Computed values

trigonal Ca2Au3 (P-3m1) (on the lattice of Ca2Cu3) was studied in HISS, where its near-Fermi-level density of states (DOS, window half-width ≈ 0.2 eV) equals 0.279 states/eV per atom. orthorhombic Mn2Co3Al (Cmmm) (+2.25% biaxial strain in the (100) plane, other dimensions held) was studied in r2SCAN+rVV10, where its near-Fermi-level density of states (DOS, window half-width ≈ 0.2 eV) equals 0.501 states/eV per atom, its spin polarization near the Fermi level equals 38.82 %, its largest on-site spin moment equals 3.088 μB, its energy difference ΔE with respect to the unstrained lattice equals 16.96 meV atom⁻¹ and its average in-plane stress (σxx + σyy)/2 (tensile > 0) equals 9.827 GPa. rhombohedral Au2Ag3 (R-3m) was studied in DFT (LDA), where its near-Fermi-level density of states (DOS, window half-width ≈ 0.2 eV) equals 0.261 states/eV per atom. Within r2SCAN+rVV10, trigonal Ti3VC2Si2 (P3m1) (on the lattice of Ti3VC2Ge2) is found to have a near-Fermi-level density of states (DOS, window half-width ≈ 0.2 eV) of 0.556 states/eV per atom. hexagonal CaZnGa (P6_3/mmc) (at 0.5 GPa) was studied in DFT-r2SCAN, where its near-Fermi-level density of states (DOS, window half-width ≈ 0.2 eV) equals 0.402 states/eV per atom. Heusler TaRu2Al (Fm-3m) was studied in DFT-PBEsol, where its near-Fermi-level density of states (DOS, window half-width ≈ 0.2 eV) equals 0.036 states/eV per atom, its polycrystalline shear modulus in the Voigt-Reuss-Hill approximation equals 141.9 GPa, its VRH-averaged elastic modulus E equals 360.6 GPa, its elastic stiffness coefficient c11 equals 461.6 GPa, its elastic stiffness coefficient c12 equals 162.7 GPa and its elastic stiffness coefficient c44 equals 137.0 GPa. Within DFT (LDA), cubic Sc2IrAg (Fm-3m) is found to have a near-Fermi-level density of states (DOS, window half-width ≈ 0.2 eV) of 0.612 states/eV per atom and a mean Fermi velocity ⟨vF⟩ of 4.706 10⁵ m/s. rhombohedral Sn2ZrSe6 (R-3) was studied in LDA (VWN), where its near-Fermi-level density of states (DOS, window half-width ≈ 0.2 eV) equals 0.203 states/eV per atom. Within DFT-HSE06, Nb4MoN5 (Amm2) is found to have a near-Fermi-level density of states (DOS, window half-width ≈ 0.2 eV) of 0.227 states/eV per atom. Within DFT-HSE06, orthorhombic Sc2AgGa3 (Pmm2) (at 8 GPa) is found to have a near-Fermi-level density of states (DOS, window half-width ≈ 0.2 eV) of 0.410 states/eV per atom. Within DFT (LDA), tetragonal TiSn2 (I4/mcm) is found to have a near-Fermi-level density of states (DOS, window half-width ≈ 0.2 eV) of 0.613 states/eV per atom. tetragonal Al3TiRh4 (P4/mmm) was studied in r2SCAN+D3(BJ)-ATM, where its near-Fermi-level density of states (DOS, window half-width ≈ 0.2 eV) equals 0.493 states/eV per atom.